{"formula": "bare Cu(100)", "case": "surface Cu atom (bonded to 8 Cu, and to O of the adsorbate; 0.1 Å above the adsorbate-free surface's top heavy atom) beside intact adsorbed EtOH, coverage 0.99 per nm²", "xc": "r2SCAN ΔSCF on r2SCAN+rVV10 geometries", "core-level Cu 2p3/2 binding energy (from the Fermi level, calibrated to one measured line) [eV]": 932.33, "core-level Cu 2p3/2 binding-energy shift (relative to the substrate's own line) [eV]": -0.47, "initial-state part of the Cu 2p3/2 shift (relative to the substrate's own line) [eV]": -0.66, "final-state (screening) part of the Cu 2p3/2 shift (relative to the substrate's own line) [eV]": 0.19}